DFT results

| Crystal | Symmetry | Case | Functional | Remark | Result |
|---|---|---|---|---|---|
| HfZr5GaSb2 | Amm2 | -3% biaxial strain in the (001) plane, other dimensions held | HISS+SOC | - | electronic DOS in a window of about ±0.2 eV centered on the Fermi energy 0.252 states/eV per atom |
| β-WB | Cmcm | +0.8% uniaxial strain along [010] | AM05 | - | electronic DOS in a window of about ±0.2 eV centered on the Fermi energy 0.406 states/eV per atom; average Fermi velocity 6.541 10⁵ m/s |
| Co1 Cu4 In1 | F-43m, #216 | +0.8% biaxial strain in the (001) plane | mBEEF | doubtful: the cells may be in different spin or electronic states, so their differences needn't come from the stated change | electronic DOS in a window of about ±0.2 eV centered on the Fermi energy 1.026 states/eV per atom; degree of spin polarisation around EF -62.78 %; maximum site-projected spin moment 1.831 μ_B |
| Ni2 Pt5 | I4/mmm, #139 | +1.5% uniaxial strain along [110] | PBEsol | - | electronic DOS in a window of about ±0.2 eV centered on the Fermi energy 1.728 states/eV per atom; degree of spin polarisation around EF -13.89 %; maximum site-projected spin moment 0.587 μ_B; strain energy Es 1.787 meV atom⁻¹; uniaxial tensile stress (negative in compression) 2.781 GPa |
| C2 Ga1 S1 Ti4 | P-6m2, #187 | - | SG4 | - | electronic DOS in a window of about ±0.2 eV centered on the Fermi energy 0.286 states/eV per atom |
| ZrB (zirconium monoboride) | Pnma, #62 | - | r2SCAN | - | electronic DOS in a window of about ±0.2 eV centered on the Fermi energy 0.578 states/eV per atom; G_Hill 144.9 GPa; VRH-averaged elastic modulus E 341.5 GPa; ν_VRH 0.178; aggregate compressional wave velocity VP 7.706 km s⁻¹; polycrystalline shear wave velocity 4.821 km s⁻¹ |
| Pb2W2N5 | C2/m | - | PBEsol | - | electronic DOS in a window of about ±0.2 eV centered on the Fermi energy 0.367 states/eV per atom |
| Bi1 Ca2 Fe1 O6 | C2/m, #12 | - | r2SCAN | not the ground state | electronic DOS in a window of about ±0.2 eV centered on the Fermi energy 0.034 states/eV per atom; degree of spin polarisation around EF 63.78 %; maximum site-projected spin moment 4.067 μ_B |
| N4 Ti3 V1 | Cmmm, #65 | - | r2SCAN | - | electronic DOS in a window of about ±0.2 eV centered on the Fermi energy 0.478 states/eV per atom |
| Co2 Nb3 Pd1 Si3 | P3m1, #156 | - | PBEsol | - | electronic DOS in a window of about ±0.2 eV centered on the Fermi energy 0.562 states/eV per atom |
| Nb5 Pb1 | Cmmm, #65 | - | r2SCAN | - | electronic DOS in a window of about ±0.2 eV centered on the Fermi energy 0.794 states/eV per atom |
| Mo4Ir2PtAg | Pmm2 | +1.5% biaxial strain in the (001) plane | optB88-vdW | - | electronic DOS in a window of about ±0.2 eV centered on the Fermi energy 0.606 states/eV per atom |
| NbV4Ir | F-43m | - | HSE06 | - | electronic DOS in a window of about ±0.2 eV centered on the Fermi energy 0.841 states/eV per atom |
| LaAu4Ga3 | P4/mmm | - | r2SCAN+rVV10 | - | electronic DOS in a window of about ±0.2 eV centered on the Fermi energy 0.450 states/eV per atom |
| Ge4 Pd3 Ru1 | Pm, #6 | - | PBEsol | - | electronic DOS in a window of about ±0.2 eV centered on the Fermi energy 0.339 states/eV per atom |
| C2 Cr1 Mo2 | R-3m, #166 | - | r2SCAN+rVV10 | - | electronic DOS in a window of about ±0.2 eV centered on the Fermi energy 0.493 states/eV per atom; degree of spin polarisation around EF -6.95 %; maximum site-projected spin moment 2.093 μ_B |
| Ba2Fe3O5 | Immm | - | PBEsol | - | electronic DOS in a window of about ±0.2 eV centered on the Fermi energy 0.581 states/eV per atom; degree of spin polarisation around EF -82.50 %; maximum site-projected spin moment 3.474 μ_B |
| Ti5 W1 | Amm2, #38 | - | HSE06 | - | electronic DOS in a window of about ±0.2 eV centered on the Fermi energy 0.760 states/eV per atom |
| Au1 C2 Fe4 Ge1 | P-6m2, #187 | - | PBEsol+SOC | - | electronic DOS in a window of about ±0.2 eV centered on the Fermi energy 0.780 states/eV per atom; maximum site-projected spin moment 1.566 μ_B; maximum on-site orbital magnetic moment (absolute value) 0.031 μ_B |
| cubic Laves phase TaCo2 | - | - | HSE06 | - | electronic DOS in a window of about ±0.2 eV centered on the Fermi energy 0.717 states/eV per atom; degree of spin polarisation around EF -24.72 %; maximum site-projected spin moment 2.109 μ_B |
| LiO (lithium peroxide) | P6_3/mmc, #194 | started as wurtzite | MS2 | - | electronic DOS in a window of about ±0.2 eV centered on the Fermi energy 1.076 states/eV per atom; energy difference ΔE with respect to the P63/mmc phase 674.5 meV atom⁻¹ |
| Cu1 Ni2 Zr2 | C2/c, #15 | - | SOGGA11 | - | electronic DOS in a window of about ±0.2 eV centered on the Fermi energy 0.878 states/eV per atom |
| D022 vanadium trialuminide | - | +2% biaxial strain in the (110) plane, other dimensions held | PBEsol | - | electronic DOS in a window of about ±0.2 eV centered on the Fermi energy 0.263 states/eV per atom; average Fermi velocity 1.976 10⁵ m/s; strain energy Es 11.49 meV atom⁻¹; half-trace of the in-plane stress tensor (compression negative) 6.150 GPa |
| Sc4PtCo2Ga | R-3m | - | LDA | - | electronic DOS in a window of about ±0.2 eV centered on the Fermi energy 0.722 states/eV per atom; maximum site-projected spin moment 0.000 μ_B |